| formula | symmetry | case | functional | remark | result |
|---|---|---|---|---|---|
| 4H-SiC | - | antisite Si on the C sublattice neighboring substitutional Sc on the Si site, 4H polytype, charge +3, Cs symmetry, local vibrational mode: the highest of 3, mostly of atoms other than the defect's Si, in a phonon gap | DFT (r2SCAN) | - | squared amplitude of the normalized mass-weighted eigenvector on a C atom 1.89 Å from the defect Si 0.28; normalised kinetic energy distribution (KED) weight of the C atom contributing more to the mode out of 2 nearby 0.21; squared amplitude of the normalized mass-weighted eigenvector on a C atom 1.88 Å from the defect Si 0.10; squared amplitude of the normalized mass-weighted eigenvector on a nearby C atom (smaller value of 2 such atoms) 0.08; proportion of the vibrational mode's kinetic energy localised on one silicon atom 2.43 Å from the defect's silicon 0.04; fraction of the mode's kinetic energy localized on the defect's Si atom 0.02 |
| alpha-GaN | - | interstitial N neighboring substitutional Al on the Ga site, charge +1, Cs symmetry, local vibrational mode: the 5th highest of 6, in a phonon gap | DFT (r2SCAN) | - | fraction of the mode's kinetic energy localized on the defect's Al atom 0.46; fractional contribution to the mode's kinetic energy from the larger contributor of 2 nitrogen atoms 1.86 Å from the defect's aluminum 0.08; normalised kinetic energy distribution (KED) weight of the Ga atom contributing more to the mode out of 2 nearby 0.07; squared amplitude of the normalized mass-weighted eigenvector on a nearby Ga atom (smaller value of 2 such atoms) 0.07; mode kinetic energy fraction on N at 1.86 Å from the defect Al atom (lower value of 2 such neighbors) 0.07; fraction of the mode's kinetic energy localized on the defect's N atom 0.04 |
| zinc-blende InP | - | substitutional Si on the In site neighboring substitutional Cd on the In site, charge 0, Cs symmetry, local vibrational mode: the 4th highest of 8 found about its light atoms, mostly of atoms other than the defect's Si, in a phonon gap | DFT (r2SCAN) | further local modes may be missing | mode KE fraction on one P at 2.32 Å from defect Si (higher of 2 values) 0.33; squared amplitude of the normalised mass-weighted eigenvector on a P atom 2.32 Å from the defect Si, smaller of 2 such values 0.29; squared amplitude of the normalized mass-weighted eigenvector on a P atom 2.31 Å from the defect Si 0.10; squared amplitude of the normalized mass-weighted eigenvector on a P atom 2.28 Å from the defect Si 0.08; squared amplitude of the normalized mass-weighted eigenvector on an In atom close to the defect 0.02 |
| zinc-blende GaAs | F-43m | Si on As's site next to a vacancy of As, charge +2, Cs symmetry, local vibrational mode: the 2nd highest of 3 | DFT (r2SCAN) | - | fraction of the mode's kinetic energy localized on the defect's Si atom 0.80; mode KE fraction on one Ga at 2.36 Å from defect Si (higher of 2 values) 0.10; squared amplitude of the normalised mass-weighted eigenvector on a Ga atom 2.36 Å from the defect Si, smaller of 2 such values 0.10; displacement angle θ relative to ⟨110⟩ (defect Si) 0 degrees |